trigonal lithium lutetium arsenide Li₃LuAs₂ in P3̄m1 by r²SCAN -> electron effective mass 0.36 mₑ
BaFeCd2H8 in P-3m1 by r²SCAN -> electron effective mass 0.73 mₑ